With transition-state theory on ωB97M-V//r2SCAN+rVV10, we obtain for the ligand transfer F* + SiCl3(CH3) → Cl* + SiFCl2(CH3), which hands Cl to a top Si atom (originally bonded to 3 O and 1 F) on crystalline SiO2 in the α-cristobalite form, (101) face, with 4.9 F atoms/nm² (1.63 nm² cell) (remark: r2SCAN+rVV10 missed its lab check on barriers) a base-10 logarithm of the forward rate per unoccupied site in s⁻¹, from the gas at 1 Torr, 150 °C of -19.9, a base-10 logarithm of the forward rate per unoccupied site in s⁻¹, from the gas at 1 Torr, 250 °C of -16.0, a base-10 logarithm of the forward rate per unoccupied site in s⁻¹, from the gas at 1 Torr, 350 °C of -13.3, a log10 of the rate coefficient in s⁻¹ for crossing the activation barrier from the adsorbed state, 150 °C of -12.8, a log10 of the rate coefficient in s⁻¹ for crossing the activation barrier from the adsorbed state, 250 °C of -8.1 and a log10 of the rate coefficient in s⁻¹ for crossing the activation barrier from the adsorbed state, 350 °C of -5.0.